DFT results

Within PBE, a slab model of the (111) surface of Ag (about 7 Å thick) (remark: doubtful) is found to have a density of states within about 0.2 eV of the Fermi level of 0.308 states/eV per atom.
the (100) Zr₃Ga₂ surface (P4/mbm, no. 127) (11.0 Å film) was studied in LDA, where its density of states within about 0.2 eV of the Fermi level equals 1.311 states/eV per atom.
Within PBE, NaTl (Fd3̄m, no. 227) is found to have a density of states within about 0.2 eV of the Fermi level of 0.335 states/eV per atom and a mean Fermi velocity of 7.157 10⁵ m/s.
Within PBEsol, Ti4CN3 (C2/m) is found to have a density of states within about 0.2 eV of the Fermi level of 0.361 states/eV per atom.
Within PBEsol, the (110) surface of NiCu (Pm-3m) (7.9 Å film) is found to have a density of states within about 0.2 eV of the Fermi level of 1.375 states/eV per atom, a spin polarisation near the Fermi level of -58.75 % and a largest spin moment on one atom of 0.332 μB.
the (001) B20 MnSi surface (6.7 Å film) was studied in WC, where its density of states within about 0.2 eV of the Fermi level equals 0.578 states/eV per atom, its spin polarisation near the Fermi level equals -37.26 % and its largest spin moment on one atom equals 2.930 μB.
The (311) surface of Rh (Fm-3m) (4.6 Å film) was studied in r²SCAN+rVV10, where its density of states within about 0.2 eV of the Fermi level equals 1.825 states/eV per atom.
Within PBEsol, the (111) L12 AlCu₃ surface (Pm3̄m, no. 221) (4.3 Å film) (remark: doubtful) is found to have a density of states within about 0.2 eV of the Fermi level of 0.435 states/eV per atom.
Within AM05, CoNiAlAs (Pmc2₁, no. 26) is found to have a density of states within about 0.2 eV of the Fermi level of 0.319 states/eV per atom.
Within PBE, the (100) FeB-type TiSi surface (Pnma, no. 62) (13.1 Å film) is found to have a density of states within about 0.2 eV of the Fermi level of 0.550 states/eV per atom.
The (100) face of VO₂(R) (6.8 Å film) was studied in PBEsol, where its density of states within about 0.2 eV of the Fermi level equals 0.429 states/eV per atom, its spin polarisation near the Fermi level equals 76.06 % and its largest spin moment on one atom equals 1.442 μB.
The (110) surface of Ti2CN (P4/mmm) (8.6 Å film) was studied in optB88-vdW, where its density of states within about 0.2 eV of the Fermi level equals 0.274 states/eV per atom.
the (101) Pt₂Si surface (I4/mmm, no. 139) (9.8 Å film) was studied in PBEsol, where its density of states within about 0.2 eV of the Fermi level equals 0.281 states/eV per atom.
Within LDA, BiInSb₂Te₆ (Cm, no. 8) (remark: doubtful) is found to have a density of states within about 0.2 eV of the Fermi level of 0.100 states/eV per atom.
A slab model of the (110) surface of NiPt (about 8 Å thick ({100} on the underlying cubic axes), with Sn for the outermost Pt) was studied in PBE, where its density of states within about 0.2 eV of the Fermi level equals 1.082 states/eV per atom.
the (112̄0) TaNbC surface (P3m1, no. 156) (4.7 Å film) was studied in optB88-vdW, where its density of states within about 0.2 eV of the Fermi level equals 0.871 states/eV per atom.
Within PBE+D3(BJ), a (11-20) film of AgAl (about 9 Å thick, with Ga for the outermost Al) (remark: doubtful) is found to have a density of states within about 0.2 eV of the Fermi level of 0.314 states/eV per atom.
Within WC, a slab model of the (001) surface of CaSi (about 8 Å thick) is found to have a density of states within about 0.2 eV of the Fermi level of 0.495 states/eV per atom.
A slab model of the (001) surface of AuSn₄ (about 10 Å thick, with Pb for the outermost Sn) was studied in r2SCAN, where its density of states within about 0.2 eV of the Fermi level equals 0.458 states/eV per atom.
Within PBEsol, the (11-20) surface of GeSi3C3Sn (P3m1) (5.0 Å film) is found to have a density of states within about 0.2 eV of the Fermi level of 0.308 states/eV per atom.
The (11-20) surface of ScCu2N2Cl (P-6m2) (7.9 Å film) was studied in r2SCAN, where its density of states within about 0.2 eV of the Fermi level equals 0.757 states/eV per atom.
the (010) MgAl₂ surface (Cmmm, no. 65) (6.3 Å film) was studied in r2SCAN, where its density of states within about 0.2 eV of the Fermi level equals 0.636 states/eV per atom.
Within r²SCAN+D3(BJ), a 2D form of TaSnS₃Se (Pm, no. 6) (1 layer) is found to have a density of states within about 0.2 eV of the Fermi level of 0.387 states/eV per atom.
Within PBE, the (010) TiIrSi₂ surface (P2₁/m, no. 11) (4.0 Å film) is found to have a density of states within about 0.2 eV of the Fermi level of 0.564 states/eV per atom.
Within LDA, 1T-VTe₂ (P3̄m1, no. 164) is found to have a density of states within about 0.2 eV of the Fermi level of 0.897 states/eV per atom, a mean Fermi velocity of 2.900 10⁵ m/s, a largest spin moment on one atom of 0.000 μB and a spin polarisation near the Fermi level of 1.24 %.
the (110) MnNi₂ surface (I4/mmm, no. 139) (9.3 Å film) was studied in PBE (remark: doubtful), where its density of states within about 0.2 eV of the Fermi level equals 1.051 states/eV per atom and its spin polarisation near the Fermi level equals -28.11 %.
the (112̄0) HfMoN₂ surface (P6̄m2, no. 187) (7.3 Å film) was studied in r2SCAN, where its density of states within about 0.2 eV of the Fermi level equals 0.327 states/eV per atom.
A 2D form of ZrMoS₄ (Pmmn, no. 59) (2 layers) was studied in PBE, where its density of states within about 0.2 eV of the Fermi level equals 0.597 states/eV per atom.
Within PBEsol, the (100) surface of Ba3Al2Si2 (Immm) (10.6 Å film) is found to have a density of states within about 0.2 eV of the Fermi level of 0.922 states/eV per atom.
Within r2SCAN, the (110) surface of RhAl3 (P4/mmm) (10.1 Å film) is found to have a density of states within about 0.2 eV of the Fermi level of 0.539 states/eV per atom.
the (110) fluorite-type NiSi₂ surface (5.8 Å film) was studied in PBEsol, where its density of states within about 0.2 eV of the Fermi level equals 0.503 states/eV per atom.
the (101) TaP₄ surface (P4/mmm, no. 123) (5.4 Å film) was studied in r2SCAN, where its density of states within about 0.2 eV of the Fermi level equals 0.377 states/eV per atom.